Ag2InS3 in Fdd2; r2SCAN; orbital-resolved DOS at EF for Ag 4d (eV⁻¹ per Ag atom): 0.41; orbital-resolved DOS at EF for In 5s (eV⁻¹ per In atom): 0.009; orbital-resolved DOS at EF for In 5p (eV⁻¹ per In atom): 0.035; orbital-resolved DOS at EF for S 3p (eV⁻¹ per S atom): 0.64
ZrPtIn5 in P4/mmm; r2SCAN; orbital-resolved DOS at EF for Zr 4d (eV⁻¹ per Zr atom): 0.91; orbital-resolved DOS at EF for Pt 5d (eV⁻¹ per Pt atom): 0.17; orbital-resolved DOS at EF for In 5s (eV⁻¹ per In atom): 0.094; orbital-resolved DOS at EF for In 5p (eV⁻¹ per In atom): 0.21